PBEsol ΔSCF on r2SCAN+rVV10 geometries predicts that a surface N atom (bonded to 5 Ti, and to W of the adsorbate; level with the adsorbate-free surface's top heavy atom) beside the adsorbed product of the step WCl5 → WCl4* + Cl* on bare TiN(100) (coverage 0.86 per nm²) (remark: its lab check passed, but had no case like this; may be in another magnetic state; the product may have lower forms) has an EB(N 1s) (EF = 0, calibrated to one experimental line) of 398.22 eV and a N 1s BE shift from the substrate signal of 0.79 eV.

RPBE//r2SCAN+rVV10 predicts that the reaction Sr(CH3COO)* + F* + CH3COOH(g) → Sr(CH3COO)2* + HF(g) at a top Sr atom (originally bonded to 7 F) on SrF2(111) (1.29 nm² cell) (remark: not checked against measurements) has a reaction energy for uptake of the ligand of 0.61 eV.

harmonic transition-state theory on rev-vdW-DF2 gives the reaction Ni(iPr-dad)2* → Ni(iPr-dad)* + iPr-dad* on Al/Ni-terminated NiAl(110) precovered with 0.6 iPr-dad per nm² (1.64 nm² cell, iPr-dad: 1,4-diisopropyl-1,4-diazabutadiene) (remark: this method missed its lab check on clean surfaces' barriers; the path may rise further; any barrier to entering the layer is left out; only an estimate, as no saddle converged; may be too fast, as any rise to the separated fragments isn't counted) a log10 of the reactive sticking coefficient at 300 °C, neglecting site blocking by the layer of -7.9.

r2SCAN on r2SCAN+rVV10 geometries predicts that one He atom in amorphous As2Se3 (at one cell's bottleneck, centred 1.68 Å from the nearest atom of the undisturbed glass, closest contact He to As 2.70 Å) (remark: not checked against measurements; a learned potential made the glass; a lower path may be missing) has a gas permeation barrier, taken as the maximum insertion energy along the easiest path through the glass with respect to the free gas of 0.60 eV and a diffusion barrier (highest point on the lowest-barrier path through the glass, relative to the lowest-energy site) of 0.53 eV.